Simulation summary

Crystal  Space group  System  Functional  avg. 1NN radial relaxation around the defect (+ outward, − inward) [Å]  Largest atomic shift in the host crystal [Å]
Sc$_{2}$ZrAs$_{2}$Se$_{2}$  Pmmm, No. 47  neutral Se vacancy (next to 2 Sc and 2 Zr), 28 atoms/cell  LDA  0.162  0.164
InPS$_{4}$  I$\bar{4}$, No. 82  neutral antisite In on the P sublattice, 30 atoms/cell  LDA  0.383  0.427
GePb$_{2}$  I$\bar{4}$m2, No. 119  neutral Ge vacancy, 30 atoms/cell  GGA-PBE  -0.542  0.824
CoC$_{2}$N$_{2}$S$_{2}$  C2/m, No. 12  neutral antisite C on the Co sublattice, 28 atoms/cell  r²SCAN+rVV10  0.127  0.617